Calculated properties

compound & space group & system & theory & result \\
\hline
Ta2VFe5B2 & P4/mbm & - & r²SCAN & magnetisation 0.036 T; spin polarisation at Fermi level 4 % \\
Zr$_3$NiIr$_2$ZnIn$_2$ & Amm2 & - & r²SCAN & electrons per atom (filled shells, Zn 3d) 9.9; band centre from the Fermi level (filled shells, Zn 3d) -7.12 eV; electrons per atom (filled shells, In 5s) 1.1; band centre from the Fermi level (filled shells, In 5s) -6.24 eV; electrons per atom (filled shells, In 5p) 2.4; band centre from the Fermi level (filled shells, In 5p) -3.06 eV \\
PbPu(BO$_3$)$_2$ & R-3 & - & r²SCAN & electron effective mass 31.00 m_e \\
Ti$_5$Ir$_3$ & P6$_3$/mcm & recoil-free γ-ray resonance absorption by iridium-193 & r²SCAN & isomer shift against Ir metal (Ir) 2.27 mm/s \\